DFT results

r2SCAN meta-GGA gives Tl₂F₅ (space group C2/c, no. 15) a colour CIELAB (L*) of 22, a colour CIELAB (a*) of 47, a colour CIELAB (b*) of 7 and a colour CIELAB (C*) of 47. r2SCAN meta-GGA gives Mg2FeRh4Sn (space group P4/mmm) a colour CIELAB (L*) of 79, a colour CIELAB (a*) of -1, a colour CIELAB (b*) of -2 and a colour CIELAB (C*) of 2. r2SCAN meta-GGA predicts that AuCuY₂Ge₂ (space group P3m1, no. 156) has a colour CIELAB (L*) of 83, a colour CIELAB (a*) of 0.00, a colour CIELAB (b*) of 7 and a colour CIELAB (C*) of 7. r2SCAN meta-GGA predicts that Sn₄Zn₂Li₃ (space group P6₃/mmc, no. 194) has a colour CIELAB (L*) of 76, a colour CIELAB (a*) of -4, a colour CIELAB (b*) of -2 and a colour CIELAB (C*) of 5. r²SCAN+rVV10 predicts that Cu₂LaSb₂O₄Te₂ (space group I4/mmm, no. 139) has a colour CIELAB (L*) of 57, a colour CIELAB (a*) of 5, a colour CIELAB (b*) of -2 and a colour CIELAB (C*) of 5. r²SCAN+rVV10 predicts that Ba2ZnBi5 (space group I4mm) has a colour CIELAB (L*) of 82, a colour CIELAB (a*) of 3, a colour CIELAB (b*) of 6 and a colour CIELAB (C*) of 6. r2SCAN meta-GGA gives Al₄Ag (space group I4/m, no. 87) a colour CIELAB (L*) of 90, a colour CIELAB (a*) of 0.00, a colour CIELAB (b*) of -3 and a colour CIELAB (C*) of 3. r2SCAN meta-GGA predicts that PtRhMg₄Ge₂ (space group P6̄m2, no. 187) has a colour CIELAB (L*) of 77, a colour CIELAB (a*) of 0.00, a colour CIELAB (b*) of 3 and a colour CIELAB (C*) of 3. r2SCAN meta-GGA predicts that Al₃CoSc₂ (space group P6₃/mmc, no. 194) has a colour CIELAB (L*) of 80, a colour CIELAB (a*) of 0.00, a colour CIELAB (b*) of 4 and a colour CIELAB (C*) of 4. r2SCAN meta-GGA predicts that Ga₂Mg₆Ba (space group P4/mmm, no. 123) has a colour CIELAB (L*) of 87, a colour CIELAB (a*) of -1, a colour CIELAB (b*) of 0.00 and a colour CIELAB (C*) of 1. r²SCAN+rVV10 predicts that BaIr4Bi12 (space group Im-3) has a colour CIELAB (L*) of 81, a colour CIELAB (a*) of -1, a colour CIELAB (b*) of 0.00 and a colour CIELAB (C*) of 1. r2SCAN meta-GGA predicts that Ni₆NbHf (space group P6̄m2, no. 187) has a colour CIELAB (L*) of 84, a colour CIELAB (a*) of -2, a colour CIELAB (b*) of 0.00 and a colour CIELAB (C*) of 2. r2SCAN meta-GGA predicts that Cu₂PtCa₂ (space group Immm, no. 71) has a colour CIELAB (L*) of 73, a colour CIELAB (a*) of 3, a colour CIELAB (b*) of 0.00 and a colour CIELAB (C*) of 3. r2SCAN meta-GGA predicts that Rh2NiGa (space group P4/mmm) has a colour CIELAB (L*) of 81, a colour CIELAB (a*) of 0.00, a colour CIELAB (b*) of 3 and a colour CIELAB (C*) of 3. r2SCAN meta-GGA gives PtRh₂Hf (space group P4/mmm, no. 123) a colour CIELAB (L*) of 72, a colour CIELAB (a*) of 7, a colour CIELAB (b*) of -13 and a colour CIELAB (C*) of 15. r2SCAN meta-GGA gives AgPdLa₂ (space group Amm2, no. 38) a colour CIELAB (L*) of 74, a colour CIELAB (a*) of -1, a colour CIELAB (b*) of 6 and a colour CIELAB (C*) of 6.